Computed values

Compound  Symmetry  System  Theory  Remark  Integrated spin magnetization in the atom's Voronoi volume [electrons]
diamond cubic Si  Fd-3m  Au on Si's site next to interstitial F, charge 0, spin 1, about Cs symmetry, nucleus: Si with 4 Si at 2.36 Å, 3.72 Å from the atom with the most spin, mean of 2 alike  DD-PBE0 on HSE06 geometries  the ground state is unsure  0.022
low quartz (silica)  -  P–B defect pair (P_Si–B_Si), charge +1, spin 1/2, about C1 symmetry, nucleus: P with 4 O at 1.51 to 1.54 Å, part of the defect, 3.87 Å from the atom with the most spin  hybrid DFT (HSE06)  -  0.000
4H-silicon carbide  P6₃mc, No. 186  Cl substitutional on C (Cl_C), 4H polytype, charge 0, spin 1/2, on the hexagonal site of C, about Cs symmetry, nucleus: C with 4 Si at 1.88 to 1.89 Å, 4.38 Å from the atom with the most spin, mean of 2 alike  r2SCAN on HSE06 geometries  -  0.016
monoclinic hafnium oxide  -  Zr substitutional on Hf (Zr_Hf), charge -1, spin 1/2, about C1 symmetry, nucleus: Hf with 7 O at 2.04 to 2.26 Å, 3.41 Å from the atom with the most spin  DD-PBE0 on HSE06 geometries  -  0.005
beta-silicon nitride  -  P substitutional on N (P_N), charge -1, spin 1/2, on the N site with 3 Si at a mean 1.74 Å, about C1 symmetry, nucleus: Si with 4 N at 1.70 to 1.74 Å, 3.19 Å from the atom with the most spin  DD-PBE0 on HSE06 geometries  this charge is never the stable one  0.034